First-principles data

scheelite-type lutetium orthovanadate (space group I41/a, tetragonal), (001)-oriented surface, 5.5 Å film
functional: DFT (PBE)
remark: doubtful: it includes the strain energy of another functional's geometry
surface energy γ: 0.55 J m⁻²

ordered Cd0.5Hg0.5S (space group P3m1, trigonal), (11-20)-oriented surface, 8.4 Å film
functional: Stillinger-Weber (force field)
surface energy γ: 0.79 J m⁻²

cristobalite-like germanium diselenide (space group I-42d, tetragonal), (110)-oriented surface, 14.3 Å film
functional: DFT (LDA)
remark: doubtful: it includes the strain energy of another functional's geometry
surface energy γ: 0.62 J m⁻²

GeSc2SeTe3 (space group Imm2, orthorhombic), (010)-oriented surface, 11.6 Å film
functional: DFT (r2SCAN)
surface energy γ: 0.26 J m⁻²

Ga2Li3 (space group R-3m, rhombohedral), (0001)-oriented surface, 18.4 Å film
functional: DFT (PBE)
surface energy γ: 1.63 J m⁻²

CdHgS4Zn2 (space group P3m1, trigonal), (11-20)-oriented surface, 4.0 Å film
functional: DFT (PBE)
surface energy γ: 0.19 J m⁻²

ZrWC2 (space group P-6m2), (11-20) surface, 6.1 Å film
functional: DFT (PBEsol)
surface energy γ: 2.67 J m⁻²

indium antimonide, (110)-oriented surface, 4.6 Å film
functional: DFT (PBEsol)
surface energy γ: 0.38 J m⁻²

Cd2SeTe (space group Pmn21), (100) surface, 4.4 Å film
functional: PET-OMat-S (machine-learned potential)
surface energy γ: 0.16 J m⁻²

rock-salt lead selenide, (110)-oriented surface, 11.0 Å film
functional: DFT (PBE)
surface energy γ: 0.42 J m⁻²

Ca2F6Pb (space group P-3m1, trigonal), (10-10)-oriented surface, 3.5 Å film
functional: DFT (PBE)
surface energy γ: 0.38 J m⁻²

beryllium (space group P63/mmc, hexagonal), (11-20)-oriented surface, 10.2 Å film
functional: PET-OMAD-S (machine-learned potential)
surface energy γ: 2.33 J m⁻²
expt.: Be (hcp, P63/mmc): mean surface energy = 1 J/m²

Li2TaNbN4 (space group C2/m), (010) surface, 7.6 Å film
functional: MACE-MPA-0 (machine-learned potential)
surface energy γ: 1.72 J m⁻²

orthorhombic lanthanum tantalate, (010)-oriented surface, 7.5 Å film
functional: vdW-DF-C09
remark: doubtful: it includes the strain energy of another functional's geometry
surface energy γ: 0.97 J m⁻²

CsKSe (space group F-43m, cubic), (110)-oriented surface, 5.7 Å film
functional: revTPSS
remark: doubtful: it includes the strain energy of another functional's geometry
surface energy γ: 0.13 J m⁻²

Li2MnO2 (space group P-3m1, trigonal), (0001)-oriented surface, 20.9 Å film
functional: PW91
remark: doubtful: it includes the strain energy of another functional's geometry
surface energy γ: 0.47 J m⁻²